Simulation summary

| Crystal | System | Method | Remark | Activation energy of the vacancy hop relative to Ta's own (barrier difference less binding) [eV] |
|---|---|---|---|---|
| Na substituting for Ta in amorphous TaC | mean over sites | PBEsol on r2SCAN geometries | not checked against measurements; a learned potential made the glass; some hops end in hardly any well; some hops differ from the host atom's; only 2 sites gave a value; sites were chosen for an easy hop of the host's atom | -1.29 |
| Ag substituting for Ta in amorphous Cu50Ta50 | mean over sites | r²SCAN | this method missed its lab check; a learned potential made the glass; only 2 sites gave a value; sites were chosen for an easy hop of the host's atom | -0.28 |
| Ir substituting for Ta in amorphous Ir45Ta55 | mean over sites | PBEsol on r2SCAN geometries | the same calculation in r2SCAN missed its lab check; a learned potential made the glass; only 2 sites gave a value; sites were chosen for an easy hop of the host's atom | 1.07 |
| Rh substituting for Ta in amorphous Ir45Ta55 | mean over sites | PBEsol on r2SCAN geometries | the same calculation in r2SCAN missed its lab check; a learned potential made the glass; only 2 sites gave a value; sites were chosen for an easy hop of the host's atom | 0.80 |